Calculated properties

[r²SCAN] GaSb (space group F-43m), under a constant hydrostatic pressure of 4 GPa, in shear on (111) along [11-2], other stresses relaxed, stress and strain counted from the hydrostatic state: volume change (at 1.4% shear strain) = 0.0 %, volume change (at 3.5% shear strain) = 0.0 %, volume change (at 7% shear strain) = -0.1 %, volume change (at 10.5% shear strain) = -0.2 %, volume change (at 14% shear strain) = -0.4 %, volume change (at 17.5% shear strain) = -0.7 %
[r²SCAN] platinum dialuminide (space group No. 225), CaF2-type, tensile loading along [100] at a fixed hydrostatic tensile stress of 2 GPa, remaining stresses relaxed, σ and ε referenced to the hydrostatic state (remark: past the first instability in r2SCAN): volume change (at 55% tensile strain) = 20.3 %, volume change (at 57.5% tensile strain) = 21.8 %, volume change (at 60% tensile strain) = 23.1 %
[r²SCAN] boron arsenide (space group No. 216), [100] tensile test at a constant confining pressure of 4 GPa, other stresses relaxed, stress and strain measured from the hydrostatically compressed state: volume change (at 30% tensile strain) = 25.3 %, volume change (at 32.5% tensile strain) = 26.9 %, volume change (at 35% tensile strain) = 28.6 %, volume change (at 37.5% tensile strain) = 29.1 %
[r²SCAN] aluminum nitride (space group No. 186), ordered alloy with oxygen at a site fraction x = 1/8 on the nitrogen sublattice, wurtzite, Al₈N₇O cell, neutral, P1, pulled along [0001], remaining stresses relaxed (remark: the cell distorts with no load, and only one orientation of that was followed; a metastable form, as the cell has a lower one with no load): volume change (at 1% tensile strain) = 0.6 %, volume change (at 2.5% tensile strain) = 1.6 %, volume change (at 5% tensile strain) = 3.2 %, volume change (at 7.5% tensile strain) = 5.1 %, volume change (at 10% tensile strain) = 7.1 %, volume change (at 12.5% tensile strain) = 9.2 %
[r²SCAN] aluminum arsenide (space group No. 216), sheared along [001] on (110), cell otherwise free to relax: volume change (at 1.4% shear strain) = 0.0 %, volume change (at 3.5% shear strain) = 0.0 %, volume change (at 7% shear strain) = 0.0 %, volume change (at 10.5% shear strain) = 0.0 %, volume change (at 14% shear strain) = 0.0 %, volume change (at 17.5% shear strain) = 0.1 %
[r²SCAN] molybdenum (space group No. 229), ordered alloy with magnesium at a site fraction x = 1/16 on the molybdenum sublattice, Mo₁₅Mg (Pm-3m), neutral cell, [100] uniaxial tension with lateral and shear stresses relaxed: volume change (at 13.6% tensile strain) = 5.2 %, volume change (at 15% tensile strain) = 5.5 %, volume change (at 17.5% tensile strain) = 5.7 %